Task: estimate the r2SCAN+D3(BJ) result for the neutral iridium self-interstitial in Fr3IrF6 (space group Fm-3m, No. 225) (cell size N_atoms = 30).
Answer: net spin moment of the cell 1 μB

Task: estimate the vdW-DF2 result for a substitutional oxygen impurity at the nitrogen site (site 1 of 2) in Hf2ZrN2 (space group R3m, No. 160) (1 in every 14 substituted).
Answer: density of states within about 0.4 eV of the Fermi level 0.596 states/eV per atom

Task: estimate the DFT (r2SCAN) result for neutral palladium on the antimony site (site 2 of 3) in Sr2CaPd3Sb4 (space group P-4m2, No. 115) (supercell size: 30 atoms, reference: pure elements).
Answer: defect formation energy 0.41 eV

Q: What does hybrid DFT (HSE06) give for a (10-10) film of Sc3Pt2 (about 12 Å thick, with Pd for the outermost Pt)?
A: The calculated band gap is 0.00 eV.